Calculated properties

orthorhombic La7AsS5 (space group Cmcm) | r²SCAN+rVV10 | mean atoms-in-molecules (AIM) basin volume for La: 24.5 Å3 | mean atoms-in-molecules (AIM) basin volume for As: 34.3 Å3 | mean atoms-in-molecules (AIM) basin volume for S: 27.7 Å3
NiRhGa2 (space group P4/mmm) | r²SCAN | mean atoms-in-molecules (AIM) basin volume for Ni: 12.1 Å3 | mean atoms-in-molecules (AIM) basin volume for Rh: 16.3 Å3 | mean atoms-in-molecules (AIM) basin volume for Ga: 11.5 Å3
monoclinic scandium disilicide (ScSi2) (space group C2/m) | r²SCAN | mean atoms-in-molecules (AIM) basin volume for Sc: 11.6 Å3 | mean atoms-in-molecules (AIM) basin volume for Si: 20.4 Å3
Sr3Mg2 (space group R-3c) | r²SCAN | mean atoms-in-molecules (AIM) basin volume for Sr: 30.6 Å3 | mean atoms-in-molecules (AIM) basin volume for Mg: 56.8 Å3
tetragonal Hg2RbCs2F7 (space group I4/mmm) | r²SCAN | mean atoms-in-molecules (AIM) basin volume for Cs: 35.6 Å3 | mean atoms-in-molecules (AIM) basin volume for Rb: 26.7 Å3 | mean atoms-in-molecules (AIM) basin volume for Hg: 17.4 Å3 | mean atoms-in-molecules (AIM) basin volume for F: 16.1 Å3
tetragonal Zn4AuIr3 (space group I4/mmm) | r²SCAN | mean atoms-in-molecules (AIM) basin volume for Ir: 18.1 Å3 | mean atoms-in-molecules (AIM) basin volume for Au: 18.0 Å3 | mean atoms-in-molecules (AIM) basin volume for Zn: 9.8 Å3
orthorhombic Mn5CrTa6 (space group Cmmm) | r²SCAN | mean atoms-in-molecules (AIM) basin volume for Ta: 14.7 Å3 | mean atoms-in-molecules (AIM) basin volume for Cr: 12.8 Å3 | mean atoms-in-molecules (AIM) basin volume for Mn: 13.8 Å3
tetragonal AuPd2Mg3 (space group P4/mmm) | r²SCAN | mean atoms-in-molecules (AIM) basin volume for Mg: 5.6 Å3 | mean atoms-in-molecules (AIM) basin volume for Pd: 26.4 Å3 | mean atoms-in-molecules (AIM) basin volume for Au: 28.3 Å3
orthorhombic MoZr2Ge6 (space group C222) | r²SCAN | mean atoms-in-molecules (AIM) basin volume for Zr: 14.0 Å3 | mean atoms-in-molecules (AIM) basin volume for Mo: 16.7 Å3 | mean atoms-in-molecules (AIM) basin volume for Ge: 18.0 Å3
hexagonal Ga5AuSc3 (space group P-62m) | r²SCAN | mean atoms-in-molecules (AIM) basin volume for Sc: 12.0 Å3 | mean atoms-in-molecules (AIM) basin volume for Au: 24.7 Å3 | mean atoms-in-molecules (AIM) basin volume for Ga: 19.8 Å3
trigonal Mg2CeP2 (space group P-3m1) | r²SCAN | mean atoms-in-molecules (AIM) basin volume for Ce: 22.6 Å3 | mean atoms-in-molecules (AIM) basin volume for Mg: 6.4 Å3 | mean atoms-in-molecules (AIM) basin volume for P: 37.0 Å3
monoclinic La4SiAsSe2 (space group P2/m) | r²SCAN+rVV10 | mean atoms-in-molecules (AIM) basin volume for La: 23.5 Å3 | mean atoms-in-molecules (AIM) basin volume for Si: 35.8 Å3 | mean atoms-in-molecules (AIM) basin volume for As: 35.1 Å3 | mean atoms-in-molecules (AIM) basin volume for Se: 34.5 Å3
monoclinic NbMgO3F (space group C2/m) | r²SCAN | mean atoms-in-molecules (AIM) basin volume for Mg: 4.7 Å3 | mean atoms-in-molecules (AIM) basin volume for Nb: 9.9 Å3 | mean atoms-in-molecules (AIM) basin volume for O: 16.3 Å3 | mean atoms-in-molecules (AIM) basin volume for F: 14.0 Å3
orthorhombic Ga4SrRaO8 (space group Imm2) | r²SCAN | mean atoms-in-molecules (AIM) basin volume for Ra: 28.8 Å3 | mean atoms-in-molecules (AIM) basin volume for Sr: 16.8 Å3 | mean atoms-in-molecules (AIM) basin volume for Ga: 8.9 Å3 | mean atoms-in-molecules (AIM) basin volume for O: 16.0 Å3
rhombohedral Zn2PtSr (space group R3m) | r²SCAN | mean atoms-in-molecules (AIM) basin volume for Sr: 21.4 Å3 | mean atoms-in-molecules (AIM) basin volume for Pt: 30.0 Å3 | mean atoms-in-molecules (AIM) basin volume for Zn: 19.3 Å3
monoclinic ordered SrI1.5Cl0.5 (space group C2/m) | r²SCAN+rVV10 | mean atoms-in-molecules (AIM) basin volume for Sr: 20.1 Å3 | mean atoms-in-molecules (AIM) basin volume for I: 53.5 Å3 | mean atoms-in-molecules (AIM) basin volume for Cl: 33.2 Å3
monoclinic Mn5MgI12 (space group C2/m) | r²SCAN+U+rVV10 | mean atoms-in-molecules (AIM) basin volume for Mg: 6.5 Å3 | mean atoms-in-molecules (AIM) basin volume for Mn: 13.6 Å3 | mean atoms-in-molecules (AIM) basin volume for I: 44.8 Å3
tetragonal AgCo2Ti2 (space group P4/mbm) | r²SCAN | mean atoms-in-molecules (AIM) basin volume for Ti: 9.9 Å3 | mean atoms-in-molecules (AIM) basin volume for Co: 15.5 Å3 | mean atoms-in-molecules (AIM) basin volume for Ag: 18.5 Å3
Sr2TiMoO6 (space group Pmmm) | r²SCAN+U | mean atoms-in-molecules (AIM) basin volume for Sr: 15.9 Å3 | mean atoms-in-molecules (AIM) basin volume for Ti: 6.7 Å3 | mean atoms-in-molecules (AIM) basin volume for Mo: 9.9 Å3 | mean atoms-in-molecules (AIM) basin volume for O: 12.6 Å3
tetragonal CrY2O6 (space group I-42m) | r²SCAN | mean atoms-in-molecules (AIM) basin volume for Y: 13.1 Å3 | mean atoms-in-molecules (AIM) basin volume for Cr: 7.0 Å3 | mean atoms-in-molecules (AIM) basin volume for O: 14.7 Å3
monoclinic Ti2MnTe4 (space group C2/m) | r²SCAN | mean atoms-in-molecules (AIM) basin volume for Mn: 13.6 Å3 | mean atoms-in-molecules (AIM) basin volume for Ti: 11.7 Å3 | mean atoms-in-molecules (AIM) basin volume for Te: 35.4 Å3
Zr2FeZn (space group P4/mmm) | r²SCAN | mean atoms-in-molecules (AIM) basin volume for Zr: 15.7 Å3 | mean atoms-in-molecules (AIM) basin volume for Fe: 19.0 Å3 | mean atoms-in-molecules (AIM) basin volume for Zn: 20.1 Å3
tetragonal Pt8V (space group I4/mmm) | r²SCAN | mean atoms-in-molecules (AIM) basin volume for V: 8.7 Å3 | mean atoms-in-molecules (AIM) basin volume for Pt: 15.7 Å3
orthorhombic strontium cobaltate (SrCoO3) (space group Cmc21) | r²SCAN+U | mean atoms-in-molecules (AIM) basin volume for Sr: 15.1 Å3 | mean atoms-in-molecules (AIM) basin volume for Co: 6.9 Å3 | mean atoms-in-molecules (AIM) basin volume for O: 11.7 Å3
La2Rh3Au (space group R-3m) | r²SCAN | mean atoms-in-molecules (AIM) basin volume for La: 20.0 Å3 | mean atoms-in-molecules (AIM) basin volume for Rh: 18.8 Å3 | mean atoms-in-molecules (AIM) basin volume for Au: 20.3 Å3
orthorhombic Bi2PbCs3 (space group Ibam) | r²SCAN+rVV10 | mean atoms-in-molecules (AIM) basin volume for Cs: 45.0 Å3 | mean atoms-in-molecules (AIM) basin volume for Pb: 33.9 Å3 | mean atoms-in-molecules (AIM) basin volume for Bi: 61.9 Å3
rhombohedral BiAlAu2 (space group R-3m) | r²SCAN | mean atoms-in-molecules (AIM) basin volume for Au: 26.0 Å3 | mean atoms-in-molecules (AIM) basin volume for Al: 7.7 Å3 | mean atoms-in-molecules (AIM) basin volume for Bi: 25.9 Å3
monoclinic Mo4InK5O16 (space group C2/c) | r²SCAN | mean atoms-in-molecules (AIM) basin volume for K: 19.4 Å3 | mean atoms-in-molecules (AIM) basin volume for In: 11.8 Å3 | mean atoms-in-molecules (AIM) basin volume for Mo: 10.8 Å3 | mean atoms-in-molecules (AIM) basin volume for O: 17.0 Å3
Y8Sb3PTe4 (space group R-3m) | r²SCAN+rVV10 | mean atoms-in-molecules (AIM) basin volume for Y: 16.8 Å3 | mean atoms-in-molecules (AIM) basin volume for Sb: 40.7 Å3 | mean atoms-in-molecules (AIM) basin volume for P: 33.6 Å3 | mean atoms-in-molecules (AIM) basin volume for Te: 41.3 Å3
monoclinic thulium pentaphosphide (TmP5) (space group P21/m) | r²SCAN | mean atoms-in-molecules (AIM) basin volume for Tm: 15.7 Å3 | mean atoms-in-molecules (AIM) basin volume for P: 20.7 Å3
monoclinic AlZn2Ag2 (space group C2/c) | r²SCAN | mean atoms-in-molecules (AIM) basin volume for Ag: 18.7 Å3 | mean atoms-in-molecules (AIM) basin volume for Zn: 14.3 Å3 | mean atoms-in-molecules (AIM) basin volume for Al: 11.7 Å3
ZrCo4In (space group F-43m) | r²SCAN | mean atoms-in-molecules (AIM) basin volume for Zr: 13.5 Å3 | mean atoms-in-molecules (AIM) basin volume for Co: 13.2 Å3 | mean atoms-in-molecules (AIM) basin volume for In: 17.4 Å3